{"compound": "hydroxylated monoclinic HfO2(001), with 7.6 bridging OH per nm²", "system": "band of the Hf-Cl stretch of Cl bonded to Hf (mixed with the Hf-O stretch of OH bonded to two Hf; one mode per cell) at the reacting site before the step O-H* + (O)2HfCl2* → (O)3HfCl* + HCl (earlier: HfCl4 binds at O-H and loses Cl as HCl, then the grafted group loses Cl as HCl to another O-H; one surface proton had also moved), 1.1 nm² cell", "method": "r²SCAN+rVV10", "remark": "less sure, as it couples to atoms that were held", "participation of the named motion in the band [%]": 57}
{"compound": "β-Si3N4(0001) surface terminated with 6.0 NH2 and 6.0 NH per nm²", "system": "band of the rock of NH2 bonded to Si (mixed with the bend of CH bonded to two C and Ru; 2 modes per cell) at the reacting site after the step N-H* + Ru(EtCp)(dmpd) → N-Ru(EtCp)* + Hdmpd (dmpd = 2,4-dimethylpentadienyl), lateral cell size 1.5 nm²", "method": "r²SCAN+rVV10", "remark": "the product may have lower forms", "participation of the named motion in the band [%]": 73}
{"compound": "bare Ir(111)", "system": "band of the umbrella of CH3 bonded to N (mixed with the antisymmetric deformation of CH3 bonded to N; 7 modes per cell) at the reacting site after the step Hf(NMe2)4 → Hf(NMe2)3* + NMe2*, 1.0 nm² cell", "method": "r²SCAN+rVV10", "remark": "the product may have lower forms", "participation of the named motion in the band [%]": 78}
{"compound": "amorphous InGaZnO4 surface model (OH coverage = 6.9 nm⁻²)", "system": "band of the skeletal bend at Ga bonded to five O (mixed with the bend of OH bonded to Ga and In; Ga-O stretch of O bonded to two Ga and Zn; one mode per cell) at the reacting site after the step O-GaMe2* + H2O → O-GaMe(OH)* + CH4 (earlier: GaMe3 binds at O-H and loses Me as CH4), lateral cell size 1.2 nm²", "method": "r²SCAN+rVV10", "remark": "one small patch, and a learned potential made the glass; the product may have lower forms", "participation of the named motion in the band [%]": 26}
{"compound": "α-cristobalite SiO2(101) with 4.9 single silanols per nm²", "system": "band of the Si-O stretch of OH bonded to Si (mixed with the bend of OH bonded to Si; motion of the slab's own bonds; the lower in wavenumber of 2 such; 2 modes per cell) at the reacting site before the step O-MoOCl3* + H2O → O-MoOCl2(OH)* + HCl (earlier: MoOCl4 binds at O-H and loses Cl as HCl), 1.6 nm² cell", "method": "r²SCAN+rVV10", "remark": "less sure, as it couples to atoms that were held", "participation of the named motion in the band [%]": 47}
{"compound": "hydroxylated α-Al2O3(0001), with 15.3 bridging OH per nm²", "system": "band of the rock of CH3 bonded to Si (mixed with the bend of OH bonded to two Al; the highest in wavenumber of 3 such; 2 modes per cell) at the reacting site before the step O-SiMe3* + Al2Me6 → O-Al2Me5* + SiMe4 (earlier: SiMe3(NMe2) binds at O-H and loses NMe2 as HNMe2), 1.4 nm² cell", "method": "r²SCAN+rVV10", "participation of the named motion in the band [%]": 57}
{"compound": "otherwise H-covered Si(001)-2×1", "system": "band of the umbrella of GeH3 bonded to Ge (mixed with the umbrella of GeH3 bonded to Si; one mode per cell) at the reacting site after the step Ge2H6(g) → GeH3* + GeH3* (at the two atoms of one dimer (bare Si and bare Ge)), 2.4 nm² cell", "method": "r²SCAN+rVV10", "remark": "the product may have lower forms", "participation of the named motion in the band [%]": 66}
{"compound": "bare Ru(0001)", "system": "band of the rock of CH3 bonded to C (mixed with the twist of CH2 bonded to C and Zn; the highest in wavenumber of 4 such; one mode per cell) at the reacting site before the step ZnEt* → Zn* + Et* (earlier: ZnEt2 dissociates at its bond to Et), 1.0 nm² cell", "method": "r²SCAN+rVV10", "participation of the named motion in the band [%]": 46}
{"compound": "Ge(111), with one H on each top Ge atom", "system": "band of the rock of CH3 bonded to Si (mixed with the antisymmetric Si-C stretch of CH3 bonded to Si; the 2nd highest in wavenumber of 3 such; 2 modes per cell) at the reacting site after the step Ge-H* + SiMe3(NMe2) → Ge-SiMe3* + HNMe2, 1.2 nm² cell", "method": "r²SCAN+rVV10", "remark": "the product may have lower forms", "participation of the named motion in the band [%]": 49}
{"compound": "pristine Mo(110) slab", "system": "band of the bend of CH bonded to two C and three Mo (mixed with the bend of CH bonded to two C, Mo and Pt; the 2nd highest in wavenumber of 4 such; one mode per cell) at the reacting site after the step Pt(MeCp)Me3 → Pt(MeCp)Me2* + Me*, lateral cell size 1.1 nm²", "method": "r²SCAN+rVV10", "remark": "other bonds also changed, which the equation doesn't show; the product may have lower forms", "participation of the named motion in the band [%]": 35}
{"compound": "amorphous Ta2O5 surface model (OH coverage = 4.7 nm⁻²)", "system": "band of the bend of OH bonded to Ta (the 3rd highest in wavenumber of 3 such; one mode per cell), lateral cell size 1.3 nm²", "method": "r²SCAN+rVV10", "remark": "one small patch, and a learned potential made the glass; less sure, as it couples to atoms that were held", "participation of the named motion in the band [%]": 68}
{"compound": "bare Rh(111)", "system": "band of the skeletal bend at CH bonded to two C and Rh (the 2nd highest in wavenumber of 3 such; 2 modes per cell) at the reacting site before the step C5H5* + H* → CpH (earlier: CpH dissociates at a bond to H), 1.0 nm² cell", "method": "r²SCAN+rVV10", "participation of the named motion in the band [%]": 74}
{"compound": "diamond(111) with 1 ML of H (one on each surface C atom)", "system": "band of the symmetric N-C stretch of CH3 bonded to N (mixed with the motion of the slab's own bonds; 4 modes per cell) at the reacting site after the step C-H* + Hf(NMe2)4 → C-Hf(NMe2)3* + HNMe2, lateral cell size 0.9 nm²", "method": "r²SCAN+rVV10", "remark": "the product may have lower forms; less sure, as it couples to atoms that were held", "participation of the named motion in the band [%]": 56}
{"compound": "AlN(10-10) passivated with one OH group on every outermost Al and one H atom on every outermost N", "system": "band of the bend of OH bonded to Al (mixed with the Al-O stretch of OH bonded to Al; 4 modes per cell) at the reacting site before the step O-H* + HfCl4 → O-HfCl3* + HCl, lateral cell size 0.9 nm²", "method": "r²SCAN+rVV10", "participation of the named motion in the band [%]": 62}